Calculated properties

crystal & space group & case & functional & remark & formation energy relative to that of off-center F on Al's site, at the 4i Al site whose nearest neighbor is Cu at 2.43 Å [eV] \\
\hline
CuAl & C2/m & F at a vacancy of Cu near Cu on Al's site, replacing one 4i Al atom whose nearest neighbor is Cu at 2.43 Å, cell with β = 125° & DFT-PBEsol & not checked against measurements & -0.38 \\